First-principles data

ZnH2O2, neutral vacancy on the oxygen sublattice (VO) in a sheet, 35-atom cell | PBE (remark: doubtful) | ionization potential 3.69 eV